Relaxed structures from a DFT study of C on Si's site at the Si core of the basal 30° Shockley partial in SiC (P63mc)

They can include metastable forms and reference structures, such as a clean host or a free molecule. Learned potentials proposed many of the starting structures, and made any amorphous part.

The defect in the perfect supercell (C449Si447), relaxed in r2SCAN:
896
Lattice="18.6574 -20.1532 -1.5388 18.6574 20.1532 1.5388 0 0 12.3107" pbc="T T T"
Si 17.773 -17.652 0
C 17.771 -15.753 0
Si 15.994 -15.122 0
Si 21.32 -15.125 0
C 15.993 -13.232 0
C 21.322 -13.234 0
Si 14.216 -12.599 0
Si 19.546 -12.602 0
Si 24.876 -12.599 0
C 14.215 -10.704 0
C 19.546 -10.706 0
C 24.877 -10.703 0
Si 10.66 -10.077 0
Si 15.992 -10.08 0
Si 21.323 -10.081 0
Si 26.654 -10.079 0
C 10.659 -8.188 0
C 15.991 -8.191 0
C 21.323 -8.191 0
C 26.655 -8.189 0
Si 7.102 -7.554 0.001
Si 12.436 -7.558 0
Si 17.768 -7.56 0
Si 23.1 -7.559 0
Si 28.432 -7.558 0
C 7.095 -5.658 0.002
C 12.434 -5.663 0
C 17.768 -5.665 0
C 23.101 -5.664 0
C 28.433 -5.663 0
Si 5.315 -5.033 0.003
Si 10.656 -5.039 0.001
Si 15.99 -5.04 0
Si 21.323 -5.041 0
Si 26.656 -5.04 0
Si 31.988 -5.038 0.001
C 10.654 -3.15 0.001
C 15.99 -3.151 0
C 21.323 -3.151 0
C 26.657 -3.151 0
C 31.991 -3.15 0.001
C 5.29 -3.146 0.015
Si 3.497 -2.511 0.012
Si 8.875 -2.519 0.002
Si 14.212 -2.52 0
Si 19.546 -2.52 0
Si 24.879 -2.52 0
Si 30.213 -2.519 0
C 3.55 -0.626 -0.005
C 8.88 -0.625 0.001
C 14.213 -0.625 0
C 19.546 -0.625 0
C 24.878 -0.625 0
C 30.21 -0.625 0
C 35.537 -0.626 0.004
Si 5.325 -0.004 0
Si 10.658 -0.001 0
Si 15.991 -0.001 0
Si 21.323 -0.001 0
Si 26.655 -0.001 0
Si 31.987 -0.001 0
C 18.666 -18.304 1.525
Si 20.433 -17.651 1.536
C 20.434 -15.753 1.538
C 15.104 -15.743 1.539
Si 18.659 -15.125 1.537
C 13.327 -13.229 1.539
C 18.658 -13.234 1.538
C 23.987 -13.232 1.538
Si 16.881 -12.601 1.539
Si 22.211 -12.601 1.538
C 11.549 -10.702 1.539
C 16.881 -10.705 1.539
C 22.211 -10.705 1.539
Si 13.326 -10.079 1.539
Si 18.657 -10.081 1.539
Si 23.988 -10.08 1.539
C 7.992 -8.186 1.539
C 13.325 -8.19 1.539
C 18.657 -8.191 1.539
C 23.989 -8.191 1.539
C 29.321 -8.188 1.539
Si 9.769 -7.557 1.539
Si 15.102 -7.559 1.539
Si 20.434 -7.56 1.539
Si 25.766 -7.559 1.539
C 9.766 -5.662 1.539
C 15.101 -5.664 1.539
C 20.434 -5.665 1.539
C 25.767 -5.664 1.539
C 31.099 -5.662 1.539
Si 7.987 -5.037 1.539
Si 13.324 -5.04 1.539
Si 18.657 -5.041 1.539
Si 23.99 -5.04 1.539
Si 29.322 -5.039 1.539
C 13.323 -3.151 1.539
C 18.657 -3.151 1.539
C 23.99 -3.151 1.539
C 29.324 -3.15 1.539
C 7.982 -3.149 1.539
Si 6.2 -2.518 1.539
Si 11.545 -2.52 1.539
Si 16.879 -2.52 1.539
Si 22.212 -2.52 1.539
Si 27.546 -2.52 1.539
Si 32.878 -2.519 1.539
C 0.889 -0.828 1.539
C 6.213 -0.625 1.539
C 11.547 -0.625 1.539
C 16.88 -0.625 1.539
C 22.212 -0.625 1.539
C 27.544 -0.625 1.539
C 32.875 -0.625 1.539
Si 2.647 -0.056 1.539
Si 7.991 -0.002 1.539
Si 13.325 -0.001 1.539
Si 18.657 -0.001 1.539
Si 23.989 -0.001 1.539
Si 29.321 -0.001 1.539
Si 34.65 0.001 1.539
C 2.648 1.85 1.539
C 7.993 1.886 1.539
C 13.325 1.888 1.539
C 18.657 1.888 1.539
C 23.989 1.888 1.539
C 29.32 1.887 1.539
C 34.65 1.886 1.539
Si 4.432 2.5 1.539
Si 9.771 2.518 1.539
Si 15.103 2.519 1.539
Si 20.434 2.519 1.539
Si 25.766 2.519 1.539
Si 31.097 2.518 1.539
C 4.436 4.4 1.539
C 9.772 4.413 1.539
C 15.104 4.414 1.539
C 20.434 4.414 1.539
C 25.765 4.414 1.539
C 31.096 4.413 1.539
Si 7.995 5.036 1.539
Si 13.327 5.038 1.539
Si 18.657 5.039 1.539
Si 23.988 5.038 1.539
Si 29.319 5.037 1.539
C 7.996 6.925 1.539
C 13.328 6.928 1.539
C 18.658 6.928 1.539
C 23.988 6.927 1.539
C 29.319 6.926 1.539
Si 11.55 7.558 1.539
Si 16.881 7.559 1.539
Si 22.211 7.559 1.539
Si 27.541 7.558 1.539
C 11.552 9.453 1.539
C 16.881 9.455 1.539
C 22.21 9.454 1.539
C 27.541 9.453 1.539
Si 13.328 10.078 1.539
Si 18.658 10.078 1.539
Si 23.985 10.081 1.541
C 13.329 11.966 1.539
C 18.659 11.967 1.541
C 23.982 11.972 1.542
Si 15.106 12.599 1.54
Si 20.433 12.598 1.54
C 15.108 14.493 1.54
C 20.434 14.49 1.539
Si 18.679 15.149 1.574
Si 16.921 17.642 1.579
Si 18.667 20.096 1.554
C 18.756 17.069 1.707
Si 17.775 -17.654 3.07
C 17.773 -15.754 3.073
Si 15.995 -15.123 3.076
Si 21.322 -15.122 3.076
C 15.994 -13.233 3.078
C 21.322 -13.233 3.077
Si 14.216 -12.599 3.078
Si 19.546 -12.601 3.077
Si 24.876 -12.599 3.077
C 14.215 -10.704 3.078
C 19.546 -10.705 3.078
C 24.877 -10.703 3.077
Si 10.66 -10.077 3.078
Si 15.992 -10.08 3.078
Si 21.323 -10.081 3.077
Si 26.654 -10.079 3.078
C 10.659 -8.188 3.077
C 15.991 -8.191 3.078
C 21.323 -8.191 3.078
C 26.655 -8.189 3.078
Si 7.102 -7.554 3.077
Si 12.436 -7.558 3.078
Si 17.768 -7.56 3.078
Si 23.1 -7.559 3.078
Si 28.432 -7.558 3.078
C 7.095 -5.658 3.076
C 12.434 -5.663 3.077
C 17.768 -5.665 3.078
C 23.101 -5.664 3.078
C 28.433 -5.663 3.078
Si 5.315 -5.033 3.075
Si 10.656 -5.039 3.077
Si 15.99 -5.04 3.078
Si 21.323 -5.041 3.078
Si 26.656 -5.04 3.078
Si 31.988 -5.038 3.077
C 10.654 -3.15 3.077
C 15.99 -3.151 3.078
C 21.323 -3.152 3.078
C 26.657 -3.151 3.078
C 31.991 -3.15 3.077
C 5.29 -3.147 3.063
Si 3.497 -2.511 3.066
Si 8.875 -2.519 3.076
Si 14.212 -2.52 3.078
Si 19.546 -2.52 3.078
Si 24.879 -2.52 3.078
Si 30.213 -2.519 3.078
C 3.55 -0.626 3.082
C 8.88 -0.625 3.077
C 14.214 -0.625 3.078
C 19.546 -0.625 3.078
C 24.878 -0.625 3.078
C 30.21 -0.625 3.078
C 35.537 -0.626 3.074
Si 5.325 -0.004 3.078
Si 10.658 -0.001 3.078
Si 15.991 -0.001 3.078
Si 21.323 -0.001 3.078
Si 26.655 -0.001 3.078
Si 31.987 -0.001 3.078
C 5.327 1.883 3.078
C 10.659 1.887 3.078
C 15.991 1.888 3.078
C 21.323 1.888 3.078
C 26.654 1.888 3.078
C 31.985 1.887 3.078
Si 7.104 2.517 3.077
Si 12.437 2.519 3.078
Si 17.768 2.519 3.078
Si 23.1 2.519 3.078
Si 28.431 2.519 3.078
Si 33.762 2.516 3.077
C 7.106 4.411 3.077
C 12.438 4.414 3.078
C 17.769 4.415 3.078
C 23.1 4.414 3.078
C 28.431 4.413 3.078
Si 5.328 5.031 3.076
Si 10.661 5.037 3.078
Si 15.992 5.039 3.078
Si 21.323 5.038 3.078
Si 26.654 5.038 3.078
Si 31.985 5.036 3.078
C 10.662 6.926 3.078
C 15.993 6.928 3.078
C 21.323 6.927 3.078
C 26.653 6.927 3.078
Si 8.885 7.556 3.078
Si 14.216 7.559 3.078
Si 19.546 7.559 3.078
Si 24.876 7.559 3.078
Si 30.207 7.557 3.078
C 8.886 9.451 3.078
C 14.217 9.454 3.078
C 19.546 9.454 3.078
C 24.875 9.455 3.078
Si 10.663 10.076 3.078
Si 15.993 10.078 3.078
Si 21.322 10.078 3.078
Si 26.652 10.078 3.078
C 15.994 11.967 3.078
C 21.319 11.966 3.078
Si 12.441 12.596 3.078
Si 17.772 12.598 3.078
Si 23.086 12.61 3.078
C 17.771 14.49 3.078
C 23.071 14.518 3.078
Si 15.995 15.115 3.078
Si 21.28 15.149 3.078
C 15.993 17.001 3.078
C 21.124 17.07 3.078
C 19.547 17.625 3.078
C 18.756 17.069 4.448
C 18.66 -18.271 4.616
Si 20.435 -17.637 4.616
C 15.106 -15.743 4.616
C 20.435 -15.743 4.617
Si 18.658 -15.123 4.615
C 13.327 -13.229 4.617
C 18.657 -13.233 4.616
C 23.988 -13.229 4.616
Si 16.881 -12.6 4.616
Si 22.211 -12.6 4.616
C 11.549 -10.702 4.616
C 16.88 -10.705 4.616
C 22.211 -10.704 4.616
Si 13.326 -10.079 4.616
Si 18.657 -10.081 4.617
Si 23.988 -10.079 4.616
C 7.992 -8.187 4.615
C 13.325 -8.19 4.616
C 18.657 -8.191 4.617
C 23.989 -8.19 4.617
C 29.321 -8.188 4.617
Si 9.769 -7.557 4.616
Si 15.102 -7.559 4.616
Si 20.434 -7.56 4.617
Si 25.766 -7.559 4.617
C 9.766 -5.662 4.615
C 15.101 -5.664 4.616
C 20.434 -5.665 4.617
C 25.767 -5.664 4.617
C 31.101 -5.662 4.617
Si 7.988 -5.038 4.614
Si 13.324 -5.04 4.616
Si 18.657 -5.041 4.617
Si 23.99 -5.04 4.617
Si 29.323 -5.039 4.617
C 13.323 -3.151 4.616
C 18.657 -3.152 4.617
C 23.99 -3.151 4.617
C 29.325 -3.15 4.617
C 7.98 -3.15 4.611
Si 6.198 -2.518 4.609
Si 11.545 -2.52 4.616
Si 16.879 -2.52 4.617
Si 22.212 -2.52 4.617
Si 27.547 -2.52 4.617
Si 32.893 -2.518 4.606
C 0.894 -0.626 4.618
C 6.214 -0.626 4.615
C 11.547 -0.625 4.616
C 16.88 -0.625 4.617
C 22.212 -0.625 4.617
C 27.545 -0.625 4.617
C 32.878 -0.625 4.615
Si 2.665 0.001 4.618
Si 7.992 -0.002 4.616
Si 13.325 -0.001 4.617
Si 18.657 -0.001 4.617
Si 23.99 -0.001 4.617
Si 29.322 -0.001 4.617
Si 34.654 -0.004 4.614
C 2.666 1.886 4.618
C 7.993 1.886 4.616
C 13.325 1.888 4.617
C 18.657 1.888 4.617
C 23.989 1.888 4.617
C 29.32 1.887 4.617
C 34.652 1.883 4.614
Si 4.441 2.517 4.617
Si 9.771 2.518 4.616
Si 15.103 2.519 4.617
Si 20.434 2.519 4.617
Si 25.766 2.519 4.617
Si 31.097 2.518 4.617
C 4.442 4.41 4.617
C 9.772 4.413 4.616
C 15.103 4.414 4.617
C 20.434 4.414 4.617
C 25.765 4.414 4.617
C 31.096 4.412 4.617
Si 7.995 5.036 4.616
Si 13.326 5.038 4.617
Si 18.657 5.039 4.617
Si 23.988 5.038 4.617
Si 29.319 5.037 4.617
C 7.996 6.925 4.616
C 13.327 6.928 4.617
C 18.658 6.928 4.617
C 23.988 6.927 4.616
C 29.319 6.926 4.617
Si 11.55 7.558 4.617
Si 16.881 7.559 4.617
Si 22.211 7.559 4.617
Si 27.541 7.558 4.617
C 11.552 9.453 4.617
C 16.881 9.455 4.617
C 22.21 9.454 4.616
C 27.541 9.453 4.616
Si 13.328 10.078 4.617
Si 18.658 10.078 4.617
Si 23.985 10.081 4.615
C 13.329 11.966 4.617
C 18.659 11.967 4.615
C 23.982 11.972 4.613
Si 15.106 12.599 4.616
Si 20.433 12.598 4.615
C 15.108 14.493 4.616
C 20.434 14.49 4.617
Si 18.679 15.149 4.582
Si 16.921 17.642 4.577
Si 18.667 20.096 4.601
Si 17.777 12.612 6.146
C 17.785 14.52 6.135
Si 16.004 15.122 6.147
C 16.028 17.008 6.134
Si 19.562 17.642 6.108
Si 17.771 -17.639 6.155
C 17.77 -15.744 6.155
Si 15.994 -15.119 6.155
Si 21.323 -15.119 6.155
C 15.992 -13.23 6.155
C 21.322 -13.23 6.155
Si 14.216 -12.598 6.155
Si 19.545 -12.601 6.155
Si 24.876 -12.597 6.155
C 14.215 -10.703 6.155
C 19.545 -10.706 6.155
C 24.877 -10.703 6.155
Si 10.66 -10.078 6.155
Si 15.992 -10.08 6.155
Si 21.323 -10.081 6.155
Si 26.655 -10.078 6.155
C 10.659 -8.188 6.155
C 15.991 -8.191 6.155
C 21.323 -8.191 6.155
C 26.656 -8.189 6.155
Si 7.105 -7.557 6.155
Si 12.436 -7.558 6.155
Si 17.768 -7.56 6.155
Si 23.1 -7.56 6.155
Si 28.433 -7.557 6.156
C 7.104 -5.662 6.155
C 12.434 -5.663 6.155
C 17.768 -5.665 6.155
C 23.101 -5.664 6.155
C 28.435 -5.663 6.156
Si 5.327 -5.039 6.155
Si 10.656 -5.04 6.155
Si 15.99 -5.04 6.155
Si 21.323 -5.041 6.155
Si 26.657 -5.04 6.156
Si 31.994 -5.037 6.153
C 5.325 -3.151 6.155
C 10.654 -3.151 6.154
C 15.989 -3.151 6.156
C 21.323 -3.152 6.155
C 26.658 -3.151 6.156
C 32.002 -3.149 6.15
Si 3.551 -2.519 6.155
Si 8.875 -2.52 6.153
Si 14.212 -2.52 6.155
Si 19.546 -2.52 6.155
Si 24.88 -2.52 6.156
Si 30.219 -2.519 6.153
C 3.552 -0.625 6.156
C 8.88 -0.625 6.155
C 14.213 -0.625 6.155
C 19.546 -0.625 6.155
C 24.879 -0.625 6.155
C 30.212 -0.625 6.155
C 35.542 -0.625 6.154
Si 0.003 -0.005 6.154
Si 5.329 -0.002 6.155
Si 10.658 -0.002 6.155
Si 15.991 -0.001 6.155
Si 21.323 -0.001 6.155
Si 26.656 -0.001 6.156
Si 31.989 -0.002 6.155
C 5.33 1.887 6.155
C 10.659 1.887 6.155
C 15.991 1.888 6.155
C 21.323 1.888 6.155
C 26.655 1.888 6.156
C 31.987 1.886 6.155
Si 7.107 2.518 6.155
Si 12.437 2.519 6.155
Si 17.768 2.519 6.155
Si 23.1 2.519 6.155
Si 28.432 2.518 6.156
Si 33.765 2.516 6.154
C 7.107 4.413 6.155
C 12.438 4.414 6.155
C 17.769 4.415 6.156
C 23.1 4.414 6.155
C 28.431 4.413 6.156
Si 5.33 5.036 6.155
Si 10.661 5.037 6.155
Si 15.992 5.039 6.156
Si 21.323 5.039 6.155
Si 26.654 5.038 6.155
Si 31.986 5.035 6.155
C 10.662 6.926 6.155
C 15.993 6.928 6.156
C 21.323 6.928 6.155
C 26.653 6.927 6.155
Si 8.885 7.557 6.155
Si 14.216 7.56 6.155
Si 19.546 7.559 6.156
Si 24.876 7.559 6.155
Si 30.207 7.556 6.155
C 8.886 9.452 6.155
C 14.218 9.456 6.155
C 19.546 9.455 6.156
C 24.874 9.455 6.154
Si 10.663 10.076 6.155
Si 15.995 10.082 6.155
Si 21.322 10.078 6.155
Si 26.652 10.077 6.155
C 15.999 11.974 6.154
C 21.322 11.967 6.155
Si 12.441 12.597 6.155
Si 23.097 12.598 6.155
C 23.096 14.492 6.156
Si 21.322 15.114 6.155
C 21.323 17 6.159
C 18.66 -18.271 7.695
Si 20.435 -17.637 7.694
C 15.106 -15.743 7.695
C 20.435 -15.743 7.694
Si 18.658 -15.123 7.696
C 13.327 -13.229 7.694
C 18.657 -13.233 7.695
C 23.988 -13.229 7.694
Si 16.881 -12.6 7.694
Si 22.211 -12.6 7.695
C 11.549 -10.702 7.694
C 16.88 -10.705 7.694
C 22.211 -10.704 7.694
Si 13.326 -10.079 7.694
Si 18.657 -10.081 7.694
Si 23.988 -10.079 7.694
C 7.994 -8.188 7.694
C 13.325 -8.19 7.694
C 18.657 -8.191 7.694
C 23.989 -8.19 7.694
C 29.323 -8.187 7.694
Si 9.771 -7.558 7.694
Si 15.102 -7.559 7.694
Si 20.434 -7.56 7.694
Si 25.766 -7.559 7.694
C 9.769 -5.663 7.694
C 15.101 -5.664 7.694
C 20.434 -5.665 7.694
C 25.767 -5.664 7.694
C 31.105 -5.66 7.694
Si 7.992 -5.039 7.694
Si 13.323 -5.04 7.694
Si 18.657 -5.041 7.694
Si 23.99 -5.04 7.694
Si 29.326 -5.039 7.694
C 7.99 -3.151 7.694
C 13.321 -3.151 7.694
C 18.657 -3.152 7.694
C 23.99 -3.151 7.694
C 29.331 -3.15 7.694
Si 6.215 -2.52 7.694
Si 11.543 -2.52 7.694
Si 16.879 -2.52 7.694
Si 22.212 -2.52 7.694
Si 27.549 -2.52 7.694
Si 32.885 -2.518 7.694
C 0.89 -0.626 7.694
C 6.217 -0.625 7.694
C 11.546 -0.625 7.694
C 16.88 -0.625 7.694
C 22.212 -0.625 7.694
C 27.546 -0.625 7.694
C 32.878 -0.625 7.694
Si 2.665 -0.002 7.694
Si 7.993 -0.001 7.694
Si 13.324 -0.001 7.694
Si 18.657 -0.001 7.694
Si 23.99 -0.001 7.694
Si 29.323 -0.002 7.694
Si 34.654 -0.003 7.694
C 2.666 1.886 7.694
C 7.995 1.887 7.694
C 13.325 1.888 7.694
C 18.657 1.888 7.694
C 23.989 1.888 7.694
C 29.322 1.887 7.694
C 34.652 1.885 7.694
Si 4.442 2.518 7.694
Si 9.772 2.519 7.694
Si 15.103 2.519 7.694
Si 20.434 2.519 7.694
Si 25.766 2.519 7.694
Si 31.099 2.517 7.694
C 4.442 4.412 7.694
C 9.772 4.413 7.694
C 15.103 4.415 7.694
C 20.434 4.415 7.694
C 25.765 4.414 7.694
C 31.097 4.412 7.694
Si 7.996 5.037 7.694
Si 13.327 5.039 7.694
Si 18.657 5.039 7.694
Si 23.988 5.038 7.694
Si 29.32 5.037 7.694
C 7.996 6.926 7.694
C 13.328 6.928 7.694
C 18.657 6.929 7.694
C 23.988 6.928 7.694
C 29.319 6.926 7.694
Si 11.551 7.558 7.694
Si 16.881 7.56 7.694
Si 22.211 7.559 7.694
Si 27.542 7.558 7.694
C 11.552 9.453 7.694
C 16.881 9.456 7.694
C 22.21 9.454 7.694
C 27.54 9.453 7.694
Si 13.329 10.079 7.694
Si 18.657 10.083 7.693
Si 23.987 10.077 7.694
C 13.332 11.968 7.694
C 18.657 11.975 7.691
C 23.986 11.966 7.694
Si 15.11 12.602 7.693
Si 20.435 12.599 7.694
C 15.115 14.497 7.691
C 20.436 14.492 7.694
Si 18.664 15.122 7.687
C 18.665 17.008 7.668
Si 16.892 17.636 7.687
Si 17.775 -17.654 9.241
C 17.773 -15.754 9.238
Si 15.995 -15.123 9.234
Si 21.322 -15.122 9.234
C 15.994 -13.233 9.233
C 21.322 -13.233 9.234
Si 14.216 -12.599 9.233
Si 19.546 -12.601 9.234
Si 24.876 -12.599 9.234
C 14.215 -10.704 9.233
C 19.546 -10.705 9.233
C 24.877 -10.703 9.233
Si 10.66 -10.078 9.233
Si 15.992 -10.08 9.233
Si 21.323 -10.081 9.233
Si 26.654 -10.078 9.233
C 10.659 -8.188 9.234
C 15.991 -8.191 9.233
C 21.323 -8.191 9.233
C 26.655 -8.189 9.233
Si 7.105 -7.557 9.233
Si 12.436 -7.558 9.233
Si 17.768 -7.56 9.233
Si 23.1 -7.559 9.233
Si 28.433 -7.557 9.233
C 7.104 -5.662 9.233
C 12.434 -5.663 9.234
C 17.768 -5.665 9.233
C 23.1 -5.664 9.233
C 28.435 -5.663 9.232
Si 5.327 -5.039 9.233
Si 10.656 -5.039 9.234
Si 15.99 -5.04 9.233
Si 21.323 -5.041 9.233
Si 26.657 -5.04 9.233
Si 31.994 -5.037 9.235
C 5.325 -3.151 9.233
C 10.653 -3.151 9.235
C 15.989 -3.151 9.233
C 21.323 -3.152 9.233
C 26.658 -3.151 9.232
C 32.002 -3.149 9.238
Si 3.551 -2.519 9.233
Si 8.875 -2.52 9.236
Si 14.212 -2.52 9.233
Si 19.546 -2.52 9.233
Si 24.88 -2.52 9.233
Si 30.219 -2.519 9.236
C 3.552 -0.625 9.233
C 8.88 -0.625 9.234
C 14.213 -0.625 9.233
C 19.546 -0.625 9.233
C 24.879 -0.625 9.233
C 30.212 -0.625 9.234
C 35.542 -0.625 9.235
Si 0.004 -0.005 9.234
Si 5.329 -0.002 9.233
Si 10.658 -0.002 9.233
Si 15.991 -0.001 9.233
Si 21.323 -0.001 9.233
Si 26.656 -0.001 9.233
Si 31.989 -0.002 9.234
C 5.33 1.887 9.233
C 10.659 1.887 9.233
C 15.991 1.888 9.233
C 21.323 1.888 9.233
C 26.655 1.888 9.233
C 31.987 1.886 9.234
Si 7.106 2.518 9.233
Si 12.437 2.519 9.233
Si 17.768 2.519 9.233
Si 23.1 2.519 9.233
Si 28.432 2.518 9.233
Si 33.765 2.516 9.234
C 7.107 4.413 9.233
C 12.438 4.414 9.233
C 17.769 4.415 9.233
C 23.1 4.415 9.233
C 28.431 4.413 9.233
Si 5.33 5.036 9.233
Si 10.661 5.038 9.233
Si 15.992 5.039 9.233
Si 21.322 5.039 9.233
Si 26.654 5.038 9.233
Si 31.986 5.035 9.233
C 10.662 6.927 9.233
C 15.993 6.929 9.233
C 21.322 6.928 9.233
C 26.653 6.927 9.233
Si 8.885 7.557 9.233
Si 14.216 7.56 9.233
Si 19.545 7.561 9.233
Si 24.876 7.558 9.233
Si 30.207 7.556 9.233
C 8.886 9.452 9.233
C 14.217 9.455 9.233
C 19.544 9.458 9.233
C 24.875 9.453 9.233
Si 10.664 10.077 9.233
Si 15.994 10.081 9.233
Si 21.322 10.078 9.233
Si 26.652 10.076 9.233
C 15.996 11.971 9.233
C 21.322 11.967 9.233
Si 12.444 12.598 9.233
Si 17.772 12.604 9.233
Si 23.099 12.597 9.233
C 17.777 14.5 9.233
C 23.098 14.491 9.233
Si 16 15.12 9.233
Si 21.323 15.115 9.233
C 16.006 17.007 9.233
C 21.322 17.003 9.233
Si 19.55 17.636 9.233
C 18.666 -18.303 10.786
Si 20.433 -17.651 10.775
C 20.434 -15.753 10.773
C 15.104 -15.743 10.772
Si 18.659 -15.125 10.774
C 13.327 -13.229 10.772
C 18.658 -13.234 10.772
C 23.987 -13.232 10.773
Si 16.881 -12.601 10.772
Si 22.211 -12.601 10.772
C 11.549 -10.702 10.772
C 16.881 -10.705 10.772
C 22.211 -10.705 10.772
Si 13.326 -10.079 10.772
Si 18.657 -10.081 10.772
Si 23.988 -10.08 10.772
C 7.992 -8.187 10.773
C 13.325 -8.19 10.772
C 18.657 -8.191 10.772
C 23.989 -8.19 10.772
C 29.321 -8.188 10.772
Si 9.769 -7.557 10.773
Si 15.102 -7.559 10.772
Si 20.434 -7.56 10.772
Si 25.766 -7.559 10.772
C 9.766 -5.662 10.773
C 15.101 -5.664 10.772
C 20.434 -5.665 10.772
C 25.767 -5.664 10.771
C 31.101 -5.662 10.772
Si 7.988 -5.038 10.774
Si 13.324 -5.04 10.772
Si 18.657 -5.041 10.772
Si 23.99 -5.04 10.772
Si 29.323 -5.039 10.772
C 13.323 -3.151 10.772
C 18.657 -3.152 10.772
C 23.99 -3.151 10.771
C 29.325 -3.15 10.772
C 7.98 -3.15 10.777
Si 6.198 -2.518 10.779
Si 11.545 -2.52 10.773
Si 16.879 -2.52 10.772
Si 22.212 -2.52 10.772
Si 27.547 -2.52 10.771
Si 32.893 -2.518 10.782
C 0.894 -0.626 10.77
C 6.214 -0.626 10.773
C 11.547 -0.625 10.772
C 16.88 -0.625 10.772
C 22.212 -0.625 10.772
C 27.545 -0.625 10.772
C 32.878 -0.625 10.774
Si 2.665 0.001 10.771
Si 7.992 -0.002 10.773
Si 13.325 -0.001 10.772
Si 18.657 -0.001 10.772
Si 23.989 -0.001 10.772
Si 29.322 -0.001 10.772
Si 34.654 -0.004 10.775
C 2.666 1.886 10.771
C 7.993 1.887 10.773
C 13.325 1.888 10.772
C 18.657 1.888 10.772
C 23.989 1.888 10.772
C 29.321 1.887 10.772
C 34.652 1.883 10.774
Si 4.441 2.517 10.772
Si 9.771 2.518 10.772
Si 15.103 2.519 10.772
Si 20.434 2.519 10.772
Si 25.766 2.519 10.772
Si 31.097 2.518 10.772
C 4.442 4.41 10.771
C 9.772 4.413 10.772
C 15.103 4.415 10.772
C 20.434 4.415 10.772
C 25.765 4.414 10.772
C 31.096 4.412 10.772
Si 7.995 5.036 10.772
Si 13.327 5.039 10.772
Si 18.657 5.039 10.772
Si 23.988 5.038 10.772
Si 29.319 5.037 10.772
C 7.996 6.925 10.772
C 13.328 6.928 10.772
C 18.657 6.929 10.772
C 23.988 6.928 10.772
C 29.319 6.926 10.772
Si 11.551 7.558 10.772
Si 16.881 7.56 10.772
Si 22.211 7.559 10.772
Si 27.541 7.558 10.772
C 11.552 9.453 10.772
C 16.881 9.456 10.772
C 22.21 9.454 10.772
C 27.54 9.453 10.772
Si 13.329 10.079 10.772
Si 18.657 10.083 10.774
Si 23.987 10.077 10.772
C 13.332 11.968 10.772
C 18.657 11.975 10.775
C 23.986 11.966 10.772
Si 15.11 12.602 10.773
Si 20.435 12.599 10.772
C 15.115 14.497 10.776
C 20.436 14.492 10.772
Si 18.664 15.122 10.779
C 18.665 17.008 10.798
Si 16.892 17.636 10.78
C 5.327 1.883 12.31
C 10.659 1.887 12.311
C 15.991 1.888 12.311
C 21.323 1.888 12.311
C 26.654 1.888 12.311
C 31.985 1.887 12.311
Si 7.104 2.517 12.312
Si 12.437 2.519 12.311
Si 17.769 2.519 12.311
Si 23.1 2.519 12.311
Si 28.431 2.519 12.311
Si 33.762 2.516 12.311
C 7.106 4.411 12.311
C 12.438 4.414 12.311
C 17.769 4.415 12.311
C 23.1 4.414 12.311
C 28.431 4.414 12.311
Si 5.328 5.031 12.312
Si 10.661 5.037 12.311
Si 15.992 5.039 12.311
Si 21.323 5.039 12.311
Si 26.654 5.038 12.311
Si 31.985 5.036 12.311
C 10.662 6.926 12.311
C 15.993 6.928 12.311
C 21.323 6.928 12.311
C 26.653 6.927 12.311
Si 8.885 7.557 12.311
Si 14.216 7.56 12.311
Si 19.546 7.559 12.31
Si 24.876 7.559 12.311
Si 30.207 7.557 12.311
C 8.886 9.451 12.311
C 14.218 9.456 12.311
C 19.546 9.455 12.311
C 24.874 9.455 12.312
Si 10.663 10.076 12.311
Si 15.995 10.082 12.311
Si 21.322 10.078 12.311
Si 26.652 10.077 12.312
C 15.999 11.974 12.312
C 21.322 11.967 12.311
Si 12.441 12.597 12.311
Si 17.777 12.612 12.32
Si 23.097 12.598 12.311
C 17.785 14.52 12.331
C 23.096 14.492 12.31
Si 16.004 15.122 12.319
Si 21.322 15.114 12.311
C 16.028 17.008 12.332
C 21.323 17 12.308
Si 19.562 17.642 12.358
